Calculated properties

Pt2Si [I4/mmm] / DFT (r2SCAN) / interband ε2 (0.5 eV): 10 / interband ε2 (0.75 eV): 10 / interband ε2 (1 eV): 16 / interband ε2 (1.25 eV): 19 / interband ε2 (1.5 eV): 18 / interband ε2 (2 eV): 17
tetragonal strontium iridium silicide SrIr2Si2 [P4/nmm] / DFT (r2SCAN) / interband ε2 (0.5 eV): 53 / interband ε2 (0.75 eV): 44 / interband ε2 (1 eV): 41 / interband ε2 (1.25 eV): 33 / interband ε2 (1.5 eV): 21 / interband ε2 (2 eV): 12
cubic aluminum germanide Al3Ge [Pm-3m] / DFT (r2SCAN) / interband ε2 (3 eV): 6.8 / interband ε2 (5 eV): 1.5
NiIrGe2 [Pmc21] / DFT (r2SCAN) / interband ε2 (0.5 eV): 28 / interband ε2 (0.75 eV): 20 / interband ε2 (1 eV): 22 / interband ε2 (1.25 eV): 30 / interband ε2 (1.5 eV): 28 / interband ε2 (2 eV): 21
orthorhombic calcium nickel phosphide Ca3NiP4 [Immm] / DFT (r2SCAN) / interband ε2 (0.5 eV): 9.6 / interband ε2 (0.75 eV): 5.0 / interband ε2 (1 eV): 3.3 / interband ε2 (1.25 eV): 2.5 / interband ε2 (1.5 eV): 7.1 / interband ε2 (2 eV): 5.9
hexagonal erbium cobalt boride ErCo3B2 [P6/mmm] / DFT (r2SCAN) / interband ε2 (3 eV): 12 / interband ε2 (5 eV): 7.7
tetragonal BaHfPt intermetallic [P4/nmm] / DFT (r2SCAN) / interband ε2 (3 eV): 12 / interband ε2 (5 eV): 7.9
monoclinic platinum rhodium selenide Pt2RhSe6 [C2/m] / r2SCAN+rVV10 / interband ε2 (0.5 eV): 9.1 / interband ε2 (0.75 eV): 17 / interband ε2 (1 eV): 31 / interband ε2 (1.25 eV): 24 / interband ε2 (1.5 eV): 19 / interband ε2 (2 eV): 20
tetragonal Ca2InBi4 intermetallic [I4/mmm] / r2SCAN+rVV10 / interband ε2 (0.5 eV): 74 / interband ε2 (0.75 eV): 51 / interband ε2 (1 eV): 27 / interband ε2 (1.25 eV): 23 / interband ε2 (1.5 eV): 14 / interband ε2 (2 eV): 9.3
orthorhombic yttrium nickel silicide Y2Ni3Si5 [Ibam] / DFT (r2SCAN) / interband ε2 (3 eV): 15 / interband ε2 (5 eV): 11
rhombohedral Sc4Au3Zn intermetallic [R-3m] / DFT (r2SCAN) / interband ε2 (0.5 eV): 77 / interband ε2 (0.75 eV): 39 / interband ε2 (1 eV): 17 / interband ε2 (1.25 eV): 10 / interband ε2 (1.5 eV): 9.3 / interband ε2 (2 eV): 8.4
SrPt3Ge [Cmcm] / DFT (r2SCAN) / interband ε2 (0.5 eV): 36 / interband ε2 (0.75 eV): 37 / interband ε2 (1 eV): 37 / interband ε2 (1.25 eV): 43 / interband ε2 (1.5 eV): 30 / interband ε2 (2 eV): 18
tetragonal yttrium magnesium iridium boride Y2MgIr5B2 [P4/mbm] / DFT (r2SCAN) / interband ε2 (0.5 eV): 21 / interband ε2 (0.75 eV): 15 / interband ε2 (1 eV): 16 / interband ε2 (1.25 eV): 18 / interband ε2 (1.5 eV): 21 / interband ε2 (2 eV): 22
MgCu3Au4 [Pmma] / DFT (r2SCAN) / interband ε2 (3 eV): 7.7 / interband ε2 (5 eV): 4.4
NbV2W3Mo6 [Cmmm] / DFT (r2SCAN) / interband ε2 (3 eV): 22 / interband ε2 (5 eV): 20
Cd2OSe [Pnma] / DFT (r2SCAN) / interband ε2 (3 eV): 2.9 / interband ε2 (5 eV): 5.9
tetragonal lanthanum palladium antimonide LaPd4Sb2 [P42/mnm] / DFT (r2SCAN) / interband ε2 (0.5 eV): 58 / interband ε2 (0.75 eV): 37 / interband ε2 (1 eV): 31 / interband ε2 (1.25 eV): 24 / interband ε2 (1.5 eV): 21 / interband ε2 (2 eV): 15
Sr2CaGa [P4/mmm] / DFT (r2SCAN) / interband ε2 (0.5 eV): 77 / interband ε2 (0.75 eV): 64 / interband ε2 (1 eV): 27 / interband ε2 (1.25 eV): 15 / interband ε2 (1.5 eV): 11 / interband ε2 (2 eV): 4.7
tetragonal hafnium iron germanide HfFeGe [I4/mmm] / DFT (r2SCAN) / interband ε2 (0.5 eV): 41 / interband ε2 (0.75 eV): 35 / interband ε2 (1 eV): 28 / interband ε2 (1.25 eV): 23 / interband ε2 (1.5 eV): 21 / interband ε2 (2 eV): 17
monoclinic scandium hafnium antimonide Sc5HfSb6 [C2/m] / r2SCAN+rVV10 / interband ε2 (3 eV): 14 / interband ε2 (5 eV): 7.7
SrAl2Sn2 [P-3m1] / DFT (r2SCAN) / interband ε2 (0.5 eV): 6.4 / interband ε2 (0.75 eV): 2.2 / interband ε2 (1 eV): 1.5 / interband ε2 (1.25 eV): 4.0 / interband ε2 (1.5 eV): 6.0 / interband ε2 (2 eV): 16
tetragonal Pt2AsO6 [P42/mnm] / DFT (r2SCAN) / interband ε2 (0.5 eV): 11 / interband ε2 (0.75 eV): 5.2 / interband ε2 (1 eV): 7.6 / interband ε2 (1.25 eV): 11 / interband ε2 (1.5 eV): 9.5 / interband ε2 (2 eV): 6.6
La3Se2S [P-3m1] / r2SCAN+rVV10 / interband ε2 (0.5 eV): 19 / interband ε2 (0.75 eV): 7.3 / interband ε2 (1 eV): 3.9 / interband ε2 (1.25 eV): 2.5 / interband ε2 (1.5 eV): 2.3 / interband ε2 (2 eV): 2.0
orthorhombic La3Pd2Cu3 intermetallic [Cmcm] / DFT (r2SCAN) / interband ε2 (3 eV): 12 / interband ε2 (5 eV): 6.2
Pr2AuP3 [Pnma] / DFT (r2SCAN) / interband ε2 (3 eV): 15 / interband ε2 (5 eV): 9.4
tetragonal cerium scandium silicide CeScSi [I4/mmm] / DFT (r2SCAN) / interband ε2 (3 eV): 12 / interband ε2 (5 eV): 8.5
MnP-type NiGe / DFT (r2SCAN) / interband ε2 (0.5 eV): 35 / interband ε2 (0.75 eV): 23 / interband ε2 (1 eV): 20 / interband ε2 (1.25 eV): 23 / interband ε2 (1.5 eV): 23 / interband ε2 (2 eV): 23
Y3Ru3Ga8 [Immm] / DFT (r2SCAN) / interband ε2 (0.5 eV): 76 / interband ε2 (0.75 eV): 53 / interband ε2 (1 eV): 39 / interband ε2 (1.25 eV): 24 / interband ε2 (1.5 eV): 24 / interband ε2 (2 eV): 18
monoclinic nickel cobalt selenide NiCoSe4 [P2/m] / r2SCAN+rVV10 / interband ε2 (0.5 eV): 30 / interband ε2 (0.75 eV): 27 / interband ε2 (1 eV): 28 / interband ε2 (1.25 eV): 30 / interband ε2 (1.5 eV): 24 / interband ε2 (2 eV): 22
tetragonal Hf5Zn intermetallic [P4/mmm] / DFT (r2SCAN) / interband ε2 (0.5 eV): 47 / interband ε2 (0.75 eV): 46 / interband ε2 (1 eV): 35 / interband ε2 (1.25 eV): 25 / interband ε2 (1.5 eV): 22 / interband ε2 (2 eV): 17
ThRh2Cd [P4/mmm] / DFT (r2SCAN) / interband ε2 (3 eV): 16 / interband ε2 (5 eV): 12
Sr3YIn4 [P4/mmm] / DFT (r2SCAN) / interband ε2 (3 eV): 6.4 / interband ε2 (5 eV): 4.9